| Formula | Symmetry | Case | Theory | Remark | Result |
|---|---|---|---|---|---|
| Pd6BiSb3Se4 | Cm | - | PBE | - | ρ_calc 8.349 g cm⁻³; average nearest-neighbor distance ⟨dNN⟩ 2.576 angstrom; cell parameter a 11.89 angstrom; unit-cell parameter b 8.427 angstrom; c-axis length 8.384 angstrom; lattice parameter β (conventional cell) 133.6 deg |
| AlIn3O6 | R3, no. 146 | - | SevenNet-l3i5 (machine-learned potential) | - | formation energy from the elements -1.88 eV per atom |
| Ge2SiC | P3m1 | (11-20) surface, 7.0 Å film | PBEsol | - | E_surf 0.54 J/m2 |
| Zn5S3Te2 | C2 | (100) surface, 17.8 Å film | PBEsol | - | ionization potential 5.46 eV |
| InGaSeTe | R3m, no. 160 | sheet, 3-layer | HSE06@PBE | - | calculated direct gap Eg,dir 1.271 eV |
| CaZnCu4O6 | Pmm2, no. 25 | - | MACE-MPA-0 (machine-learned potential) | - | polycrystalline shear modulus in the Voigt-Reuss-Hill approximation 29.75 GPa; E_Hill 78.84 GPa; Γ-point frequency of the computational cell's topmost phonon branch 548.6 1/cm; ΔE_mix vs. Pmmn CaCu2O3 and Pmmn ZnCu2O3 4.060 meV per atom; VRH Poisson's ratio 0.325; polycrystalline longitudinal elastic wave velocity vl 4.604 km/s |
| MgGa2GeN4 | I-4, no. 82 | Si_Ga defect (site 2 of 2), sublattice concentration 1/10 | r2SCAN | - | substitution energy 0.11 eV |
| CoAl6(110) slab | Immm, no. 71 | t_film = 11.3 Å | PBE | - | average nearest-neighbor distance ⟨dNN⟩ 2.626 angstrom; slab thickness between the outermost nuclei 9.362 angstrom; smallest interatomic separation 2.479 angstrom |
| Be2Cd2HgTe5(11-20) slab | R3m, no. 160 | t_film = 6.4 Å | PBE+D3(BJ) | - | conduction band minimum below the vacuum level 3.83 eV |
| GeH | - | sheet | optB86b-vdW | - | calculated maximum gap around the Fermi energy 1.161 eV; calculated energy gap between occupied and unoccupied states 1.161 eV |
| Nb2Mn(0001) slab | P-3m1, no. 164 | t_film = 11.4 Å | PBEsol | doubtful: it includes the strain energy of another functional's geometry | E_surf 2.69 J/m2 |
| Sr2TiSnO6 | I4/m, no. 87 | - | SevenNet-l3i5+D3(BJ) (machine-learned potential) | - | atomic volume 12.7 Å3/atom |
| Pt2PdNiSi4 | Pm, no. 6 | - | RPBE | - | DOS within ~0.4 eV of EF 0.276 states/eV per atom |
| WMo2 | - | (001) film, ~13 Å thick ({110} of the parent cubic lattice), outermost Mo replaced by Ru | PW91 | - | DOS within ~0.2 eV of EF 1.153 states/eV per atom |
| TaNbO5(010) slab | P2_1/m, no. 11 | t_film = 9.6 Å | HSE06@PBE | - | ionization potential 7.36 eV |
| SiGe | Cm, no. 8 | - | LDA | - | cell parameter a 14.47 angstrom; unit-cell parameter b 3.886 angstrom; c-axis length 9.283 angstrom |
| Li2ZnGe(110) slab | F-43m, no. 216 | t_film = 8.6 Å | MACE-MPA-0 (machine-learned potential) | - | E_surf 0.65 J/m2 |
| VGe3 | Pm-3n | neutral H interstitial, 32-atom cell | PBE | - | DOS within ~0.4 eV of EF 0.593 states/eV per atom; spin polarization near the Fermi level -17.46 %; net μ_spin per cell 11.91 μ_B; max. atomic spin moment ms 1.586 μ_B |
| Hf2CN | P2/m | neutral Hf vacancy (site 4 of 4), 24-atom cell | r2SCAN | - | DOS within ~0.4 eV of EF 0.144 states/eV per atom |
| In4AlSb2As3 | C2, no. 5 | - | PET-OMat-S (machine-learned potential) | - | ΔE_mix vs. I-4 In4AlSb5 and I-4 In4AlAs5 11.08 meV per atom |
| In3Ga3AsSb5 | Cm, no. 8 | - | LAK | - | hole effective mass (harmonic mean over directions) 0.060 m_e |
| Ca6HfO8 | Fm-3m, no. 225 | neutral Va_Ca defect, 30-atom simulation cell | PBEsol | - | net μ_spin per cell 2.001 μ_B; max. atomic spin moment ms 0.235 μ_B |
| TiNiGe2(100) slab | Pmn2_1, no. 31 | t_film = 7.7 Å | r2SCAN+rVV10 | - | work function Φ 4.48 eV |
| MgY2Ge2 | P4/mbm, no. 127 | neutral Va_Mg defect, 30-atom supercell, referenced to the pure elements | PBEsol | - | E_f 1.99 eV |